Simulation summary

- gaseous BMe2(OH2), name: aquadimethylboron: r2SCAN-D4//ωB97X-D3(BJ) (remark: not checked against measurements) vertical IP 6.10 eV, AIE 4.75 eV, adiabatic electron affinity EA_ad (anion fragments into a weakly bound complex) 0.29 eV, anion vertical detachment energy (anion consists of loosely bound fragments) 0.73 eV
- the reaction SiH2I2* → SiHI2* + H* on Si-terminated PtSi(011) (axes b < a < c): rev-vdW-DF2 (remark: this method missed its lab check; the barrier may be too low, as DFT didn't follow the whole path) forward barrier E$_{a}$,fwd, referenced to the adsorbed reactant 0.34 eV, E$_{a}$,app (from the gas-phase reactant) -0.24 eV
- ZrSiO4 (I41/amd), Au on Si's site: r2SCAN shortest Au–O bond length, q = +1 1.88 Å, off-centre displacement of the Au atom at charge +1 0.05 Å, shortest Au–O bond length, q = 0 1.93 Å, off-centre displacement of the Au atom at charge 0 0.01 Å, shortest Au–O bond length, q = -1 1.96 Å, off-centre displacement of the Au atom at charge -1 0.02 Å
- anatase TiO$_{2}$:N,H (1 N replacing O, 1 interstitial H, 8-formula-unit cell), space group Cm, lowest-energy configuration sampled, fully relaxed at zero pressure: r2SCAN+rVV10 (remark: not checked against measurements) average distance from Ti to its bonded neighbors 1.952 Å, shortest Ti bond length 1.878 Å, ECN of Ti 5.9, maximum displacement of titanium atoms from their ideal sites 0.05 Å, maximum displacement of oxygen atoms from their ideal sites 0.22 Å, maximum displacement of nitrogen atoms from their ideal sites 0.41 Å
- formation of F⁺ and InH$_{2}$ by cleavage of the rearranged molecular ion InH$_{2}$F⁺ in the gas phase: ωB97M-V//ωB97X-D3(BJ) (remark: not checked against measurements) dissociation energy (T = 0 K) 14.29 eV
- cubic NiAl (Pm$\bar{3}$m), C atoms randomly occupying interstitial sites, 2.8 per 100 lattice sites, initial site selected by a machine-learning potential, static lattice, directionally averaged: r2SCAN + Kubo-Greenwood on PBEsol geometries (remark: not checked against measurements; the interstitials may not be on their most stable site; another site could change it twofold or more; many interstitials left their starting site) residual electrical resistivity 39.1 μΩ·cm, ρ$_{res}$/c (c = defect concentration) 14 μΩ cm per % of sites
- Al-terminated C15 Al2Sc(111) with a flat, clean surface, surface termination: first layer 1.64 Å above second layer ((Sc)), primitive in-plane cell: r2SCAN (remark: not checked against measurements) probability of electron reflection into another band 0.16
- a Si dangling bond (backed by two O and one Si) with added F near the interface of SiO2 on Si(110), 1.4 Å into the amorphous SiO2 from interface 1: r2SCAN (remark: one site in one model; the site was built around H, so may be tight; a lower structure may be missing; not checked against measurements) binding energy referenced to interstitial fluorine 7.8 Å inside the silicon (positive when bound, Fermi level at the silicon valence band edge) 3.34 eV, energy gained on trapping F from an interstitial site 7.8 Å deep in the Si with E$_{F}$ at Si midgap 4.01 eV, fluorine binding energy relative to its interstitial position 7.8 Å into the silicon (Fermi energy at the conduction-band minimum of Si, positive if favourable) 4.01 eV